DFT-r2SCAN run on BaAu3As (#107) finished: wavelength (dip in reflectance) = 600 nm, reflectance (dip in reflectance) = 45 %
DFT-r2SCAN run on ThNi2B2C (I4/mmm) finished: states at the Fermi level = 0.54 per eV per atom
r2SCAN+rVV10 run on C11H13BrO (#4) finished: volume = 9.6 Å³ per atom
DFT-r2SCAN run on SrPdRhO6 (#149) finished: shear modulus = 40.4 GPa, Young's modulus = 107 GPa, Poisson ratio = 0.32, density = 5.25 g/cm³, hydrostatic bulk modulus = 93.6 GPa, universal anisotropy index = 0.74
DFT-r2SCAN run on HfAuSi (#63) finished: mean interband ε2 from 800 to 2500 nm = 26
DFT-r2SCAN run on NiPdAu (#63) finished: magnetic moment = 0.33 μB per atom
DFT-r2SCAN run on ScZr2Rh9 (#123) (remark: metallic, and in good metals electrons carry most of the heat) finished: bulk over shear modulus = 2.02, longitudinal sound speed = 5.88 km/s, transverse sound speed = 3.21 km/s, mean sound speed = 3.58 km/s, Debye temperature = 432 K, minimum lattice thermal conductivity = 1.1 W/(m K)
DFT-r2SCAN run on Y3Au2Ga (#123) finished: absorption of a small sphere in water (400 to 700 nm) = 21 μm²/μm³, absorption of a small sphere in water (700 to 1350 nm) = 6.2 μm²/μm³
r2SCAN+rVV10 run on C12H8CaN2O6 (#14) finished: electron mass (at 15° from [101]) = 1.4 m_e, electron mass (along b) = 2.5 m_e, electron mass (at 7° from [10−1]) = 11 m_e
DFT-r2SCAN run on YSc2HfRh4 (#166) finished: nearest neighbours (Hf–Rh) = 2.72 Å, nearest neighbours (Sc–Rh) = 2.73 Å, nearest neighbours (Y–Rh) = 2.88 Å
DFT-r2SCAN run on Gd3Mg3TlIn2 (#189) finished: plasma frequency = 1.00 eV, rms Fermi velocity = 3.05 ×10⁵ m/s, resistivity times mean free path = 161 ×10⁻¹⁶ Ω m², lowest plasma frequency = 0.76 eV, highest plasma frequency = 1.35 eV, resistivity times mean free path along best axis = 95.5 ×10⁻¹⁶ Ω m²
r2SCAN + spin-orbit coupling run on Si5H8Cl4 (#82) finished: valence spin splitting = 0.00 meV, conduction spin splitting = 0.00 meV
r2SCAN+rVV10 run on YScIn2Te4 (#10) finished: field gradient Vzz (Y) = -0.68 ×10²¹ V/m², field gradient's asymmetry (Y) = 0.37, field gradient Vzz (Sc) = -0.60 ×10²¹ V/m², field gradient's asymmetry (Sc) = 0.28, quadrupole coupling size (Sc) = 3.17 MHz, highest NQR line (Sc) = 0.674 MHz
r2SCAN+rVV10 run on RbMgAuSe2 (Cmme) finished: hole mass (along a) = 0.29 m_e, hole mass (along c) = 1.8 m_e, hole mass (along b) = 4.8 m_e
DFT-r2SCAN run on Ti2Nb3Al4 (C2/m) finished: field gradient Vzz (Ti) = 3.83 ×10²¹ V/m², field gradient's asymmetry (Ti) = 0.60, quadrupole coupling size (Ti) = 22.9 MHz, highest NQR line (Ti) = 4.72 MHz
r2SCAN shifted to the HSE06 gap run on Cs3RbRu2O8 (P-3m1) finished: refractive index at long wavelengths = 1.84, electronic permittivity = 3.38, refractive index at 589 nm = 1.90, birefringence at long wavelengths = 0.056, birefringence at 589 nm = 0.059, onset of direct absorption at 1 per μm = 2.69 eV
DFT-r2SCAN run on Sr3Pt2P3 (#63) finished: states at the Fermi level = 0.28 per eV per atom
r2SCAN+rVV10 run on BaSr2CaSb2O (#107) finished: shear modulus = 25.2 GPa, Young's modulus = 62.3 GPa, Poisson ratio = 0.24, density = 4.72 g/cm³, hydrostatic bulk modulus = 38.3 GPa, universal anisotropy index = 0.41
DFT-r2SCAN run on CoRu2Ir3 (#11) finished: volume = 13.5 Å³ per atom
DFT-r2SCAN run on Ag4AuZn2 (#55) finished: reflectance (450 nm) = 71 %, reflectance (550 nm) = 78 %, reflectance (633 nm) = 82 %, reflectance (650 nm) = 82 %
r2SCAN+U run on SrFe2(P2O7)2 (#2) finished: mean Bader basin volume (Sr) = 18.2 Å³, mean Bader basin volume (Fe) = 7.4 Å³, mean Bader basin volume (P) = 2.8 Å³, mean Bader basin volume (O) = 15.3 Å³
DFT-r2SCAN run on La2RuRh3Ge4 (#115) finished: colour CIELAB (L*) = 73, colour CIELAB (a*) = 0.00, colour CIELAB (b*) = 1, colour CIELAB (C*) = 1
r2SCAN+rVV10 run on RbBaInP2 (C2/m) finished: energy above hull = 69 meV/atom, cohesive energy = 3.32 eV/atom, density = 4.07 g/cm³
r2SCAN+rVV10 shifted to the HSE06 gap run on AgIrI4 (#12) finished: refractive index at 589 nm (at 28° from c) = 3.14, refractive index at 589 nm (along b) = 3.22, refractive index at 589 nm (at 16° from a) = 3.75
DFT-r2SCAN run on SrCu5Si2 (#71) finished: unscreened plasma energy of free electrons = 5.53 eV, least unscreened plasma energy over polarisations = 4.66 eV, lowest plasmon = 14.78 eV, plasmonic quality −ε1/ε2 at 633 nm = 0.51, sunlight absorbed by an opaque piece = 36 %, daylight through a 10 nm film = 41 %
r2SCAN + spin-orbit coupling run on Na2YAcF8 (#119) finished: r2SCAN gap with the coupling = 7.26 eV
DFT-r2SCAN run on Y2MgMnC (#123) finished: shear modulus = 57.8 GPa, Young's modulus = 138 GPa, Poisson ratio = 0.20, density = 4.40 g/cm³, hydrostatic bulk modulus = 75.9 GPa, universal anisotropy index = 0.44
r2SCAN+U run on PbInNpBr6 (#163) finished: other spins edge below the valence band top = 0.42 eV, other spins edge above the conduction band bottom = 0.49 eV
DFT-r2SCAN run on Bi4Ti3O12 (#9) finished: elastic constant (C46) = 5.9 GPa
r2SCAN+rVV10 run on La5IrSe4 (I4/mmm) finished: formation energy = -1.96 eV per atom
DFT-r2SCAN run on Ca2Pd6GeB (R-3m) finished: electrons per atom (filled shells, Pd 4d) = 9.4, band centre from the Fermi level (filled shells, Pd 4d) = -3.16 eV, electrons per atom (filled shells, Ge 4s) = 1.4, band centre from the Fermi level (filled shells, Ge 4s) = -9.32 eV, electrons per atom (filled shells, Ge 4p) = 3.1, band centre from the Fermi level (filled shells, Ge 4p) = -3.37 eV
r2SCAN+rVV10 run on BaPbSnBr6 (P42nm) finished: band centre from the valence band top (filled shells, Sn 5s) = -5.00 eV, electrons per atom (filled shells, Sn 5p) = 1.4, electrons per atom (filled shells, Br 4p) = 5.5, band centre from the valence band top (filled shells, Br 4p) = -2.22 eV